SiTe4 glass | r2SCAN with HSE06's shift (remark: a learned potential made the glass) | RI at 1550 nm 3.607
GeSbTeSe glass (atomic ratio Ge:Sb:Te:Se = 15:26:9:50) | r2SCAN with HSE06's shift (remark: a learned potential made the glass) | RI at 1550 nm 3.195
amorphous Ge37Sb33Se30 | r2SCAN with HSE06's shift (remark: a learned potential made the glass) | RI at 1550 nm 4.793
GeSbTeSe glass (atomic ratio Ge:Sb:Te:Se = 37:32:26:5) | r2SCAN with HSE06's shift (remark: a learned potential made the glass) | RI at 1550 nm 5.309
SbTe glass (atomic ratio Sb:Te = 41:59) | r2SCAN with HSE06's shift (remark: a learned potential made the glass) | RI at 1550 nm 5.085
GeSe glass (atomic ratio Ge:Se = 36:64) | r2SCAN with HSE06's shift (remark: a learned potential made the glass) | RI at 1550 nm 2.561
SiSe glass | r2SCAN with HSE06's shift (remark: a learned potential made the glass) | RI at 1550 nm 2.543
GeSeS glass (atomic ratio Ge:Se:S = 15:35:50) | r2SCAN with HSE06's shift (remark: a learned potential made the glass) | RI at 1550 nm 2.240